Formula	Symmetry	System	Theory	Remark	Result
wurtzite-stannite Cu2CdSiS4	-	substitutional bismuth impurity at the copper site, 25% Bi	HSE	-	lattice parameter a 7.626 Å; lattice parameter b 7.059 Å; unit cell dimension c 6.252 Å; average of the 4 shortest interatomic distances from the doping site 2.794 Å; change in average atomic volume 7.183 %
WSO2	P4/mmm	-	r²SCAN	-	modulus of rigidity (Hill average) 97.69 GPa; E_Hill 249.2 GPa; Poisson's ratio (Voigt–Reuss–Hill average) 0.276; aggregate compressional wave velocity VP 7.226 km/s; transverse sound velocity vt of the polycrystalline aggregate 4.022 km/s; elastic Debye temperature θD 518.2 K
trigonal Nb1 S2 Se2 Sn1	P-3m1	substitutional vanadium impurity at the tin site, 1 in 4	rVV10	-	substitutional energy -1.11 eV
trigonal Ag1 S2 Sc1	P3m1	-	r²SCAN	-	elastic modulus C44 10.31 GPa; Poisson's ratio (Voigt–Reuss–Hill average) 0.373; aggregate compressional wave velocity VP 4.855 km/s; transverse sound velocity vt of the polycrystalline aggregate 2.187 km/s; elastic Debye temperature θD 266.6 K
rhombohedral I2 O1 Th1	R3m	-	TASK	-	hole effective mass mh* harmonically averaged over directions 0.572 mₑ
monoclinic C1 Ge1 Si4 Sn2	Pm	-	r²SCAN	-	mass per unit volume 4.300 g/cm^3; average nearest-neighbor distance 2.223 Å; lattice parameter a 6.744 Å; lattice parameter b 3.881 Å; unit cell dimension c 6.835 Å; angle β between the conventional lattice vectors a and c 110.3 deg
Al6PAs3Sb2	P3m1	-	HISS	-	calculated largest energy gap near the Fermi level 1.505 eV; calculated gap between the highest occupied and lowest unoccupied levels 1.505 eV
RhPt9Ni2	P4/mmm	-	MS1	-	density of states N(E) averaged over approximately EF ± 0.4 eV 1.239 states/eV per atom; spin polarization near the Fermi level -17.51 %; maximum spin magnetic moment on a single atom 1.175 Bohr magnetons
tetragonal Ba1 Fe1 La1 O4(1 0 0) surface	I4mm	9.4 Å film	HSE	doubtful: it includes the strain energy of another functional's geometry	γ_surf 0.85 J m⁻²
rhombohedral C2 Hf3 N3 Ti2	R-3m	neutral titanium antisite on the hafnium site (next to 6 N), 40-atom cell, from the pure elements	r²SCAN	-	defect formation enthalpy ΔHf 0.01 eV
monoclinic Cd3 Se2 Te4 Zn3	Cm	-	Stillinger-Weber (force field)	-	V/N 29.0 Å^3/atom
LiRhS2	P-3m1	(10-10) surface, 6.2 Å film	HSE	-	VBM depth below vacuum 6.30 eV